Calculated properties

Ti2HfC3(100) slab [I4/mmm], 9.4 Å thick / BEEF-vdW / density of states within about 0.2 eV of the Fermi energy: 0.328 states/eV per atom
InMgLi2(110) slab [Fm-3m], 7.0 Å thick / HSE12s+SOC / density of states within about 0.2 eV of the Fermi energy: 0.412 states/eV per atom
Co2CaBP [I4mm] / HSE12s / density of states within about 0.2 eV of the Fermi energy: 0.203 states/eV per atom
Ga2PtLa, (001) film, thickness: approx. 9 Å, indexing: ordered cell / HISS / density of states within about 0.2 eV of the Fermi energy: 0.745 states/eV per atom